hybrid DFT (HSE06) predicts that BaIrRhC2 (space group I-4m2) has a lowest q = 0 optical phonon frequency ν_opt (minus sign if imaginary) of 47.77 1/cm. hybrid DFT (HSE06) predicts that NaHS (space group #11) has a lowest q = 0 optical phonon frequency ν_opt (minus sign if imaginary) of 81.32 1/cm.